Calculated properties

| Crystal | Space group | Case | Theory | Electron affinity (EA) [eV] |
|---|---|---|---|---|
| RbLi2F3 | Immm | (100) surface, 5.8 Å film | r2SCAN+SOC | 0.6 |
| SrPo | Fm-3m | (001) surface, 10.1 Å film | DFT-LDA | 3.2 |